r²SCAN run on Pb4Se2STe (space group Cmmm) finished: lattice constant a = 8.785 Å, lattice constant b = 12.43 Å, lattice constant c = 4.396 Å, density = 7.931 g/cm³, mean distance to the nearest neighbour = 3.056 Å
DFT-LDA run on Ta-Mn-Ru compound Ta2MnRu (space group Fm-3m) finished: formation energy = -0.24 eV/atom
r2SCAN+rVV10 run on InGeSbSe4 (space group R3m) (remark: without LO-TO splitting) finished: highest zone-center phonon frequency = 220 cm-1
GGA-PBEsol run on Ca2HgF6 (calcium mercury fluoride) (space group Immm), (001) biaxial strain, ε = -1.2% (remark: without LO-TO splitting) finished: highest zone-center phonon frequency = 375 cm-1